{"compound": "hafnium(IV) oxide (HfO2)", "space_group": "Pca21", "system": "Al–La complex (Al_{Hf}–La_{Hf})", "method": "HSE", "metastable (-1/-2) charge transition level above the VBM [eV]": 1.32, "metastable (-1/-2) charge transition level below the CBM [eV]": 4.77}
{"compound": "β-trisilicon tetranitride", "space_group": "P63/m", "system": "Mg–O complex (Mg_{Si}–O_{i})", "method": "r²SCAN", "remark": "Mg_Si–O_i can rearrange into a lower defect", "metastable (-2/-3) charge transition level above the VBM [eV]": 3.07}
{"compound": "ordered Hf0.5Zr0.5O2", "space_group": "Pc", "system": "Si–Ta complex (Si_{Hf}–Ta_{Hf}), ordered alloy structure", "method": "HSE", "metastable (+1/0) charge transition level above the VBM [eV]": 4.87, "metastable donor ionization energy (+1/0) [eV]": 0.71, "metastable acceptor ionization energy (0/-1) [eV]": 4.72, "metastable (0/-1) charge transition level below the CBM [eV]": 0.86}
{"compound": "zinc-blende gallium monophosphide", "space_group": "F-43m", "system": "vacancy–H complex (V_{P}–H_{i})", "method": "HSE", "remark": "v_P–H_i can rearrange into a lower defect", "metastable (+2/+1) charge transition level above the VBM [eV]": 1.06, "metastable (+2/+1) charge transition level below the CBM [eV]": 1.18, "metastable (+1/0) charge transition level above the VBM [eV]": 0.61, "metastable donor ionization energy (+1/0) [eV]": 1.63}
{"compound": "β-gallium sesquioxide", "space_group": "C2/m", "system": "C–Si complex (C_{O}–Si_{Ga})", "method": "HSE", "metastable (+4/+3) charge transition level above the VBM [eV]": 1.96, "metastable (+4/+3) charge transition level below the CBM [eV]": 2.22, "metastable (+3/+2) charge transition level above the VBM [eV]": 2.22, "metastable (+3/+2) charge transition level below the CBM [eV]": 1.96, "metastable (+2/+1) charge transition level above the VBM [eV]": 1.55, "metastable (+2/+1) charge transition level below the CBM [eV]": 2.63}
{"compound": "indium gallium zinc oxide (InGaZnO4)", "space_group": "P2/m", "system": "Mg–vacancy complex (Mg_{Zn}–V_{Ga}), ordered alloy structure", "method": "HSE", "metastable (-1/-2) charge transition level above the VBM [eV]": 1.47, "metastable (-1/-2) charge transition level below the CBM [eV]": 1.51, "metastable (-2/-3) charge transition level above the VBM [eV]": 1.64, "metastable (-2/-3) charge transition level below the CBM [eV]": 1.34}
{"compound": "monoclinic ZrO2", "space_group": "P21/c", "system": "Ca on Zr's site next to Ge on Zr's site", "method": "r²SCAN", "metastable (-1/-2) charge transition level above the VBM [eV]": 0.68, "metastable (-2/-3) charge transition level above the VBM [eV]": 3.67, "metastable (-3/-4) charge transition level above the VBM [eV]": 3.26}
{"compound": "hexagonal gallium mononitride", "system": "Al–H complex (Al_{Ga}–H_{i})", "method": "r²SCAN", "metastable acceptor ionization energy (0/-1) [eV]": 1.38}
{"compound": "hexagonal lanthanum sesquioxide", "space_group": "P-3m1", "system": "N at the O position", "method": "HSE", "remark": "the host may rearrange around N_O(+2); N_O(+3) may not be converged", "metastable (+3/+2) charge transition level above the VBM [eV]": 1.60, "metastable (+3/+2) charge transition level below the CBM [eV]": 3.70}
{"compound": "bixbyite diindium trioxide", "system": "C–F complex (C_{O}–F_{O})", "method": "PBE0", "metastable (+1/0) charge transition level above the VBM [eV]": 2.94, "metastable acceptor ionization energy (0/-1) [eV]": 2.88}
{"compound": "hafnium(IV) silicate (HfSiO4)", "space_group": "I41/amd", "system": "vacancy–H complex (V_{Hf}–H_{i})", "method": "HSE", "remark": "the host may rearrange around v_Hf–H_i(+1)", "metastable (+1/0) charge transition level above the VBM [eV]": 1.57, "metastable donor ionization energy (+1/0) [eV]": 5.67}
{"compound": "α-quartz germanium(IV) oxide", "space_group": "P3121", "system": "P–vacancy complex (P_{Ge}–V_{Ge})", "method": "HSE", "remark": "P_Ge–v_Ge(-3) may not be converged; P_Ge–v_Ge can rearrange into a lower defect", "metastable (-2/-3) charge transition level above the VBM [eV]": 3.89, "metastable (-2/-3) charge transition level below the CBM [eV]": 1.58}